Crystal	Space group	Theory	Calculated Eg (direct) [eV]
Na₂TiAs₂	Ibam, No. 72	HSE06 hybrid DFT	0.83